Simulation summary

* Bi$_2$GaTiVO$_9$ [Cm]: r²SCAN+rVV10 computed energy band gap 1.76 eV
* Fe$_2$NiPd [Pmma]: r²SCAN heat of formation -0.04 eV atom⁻¹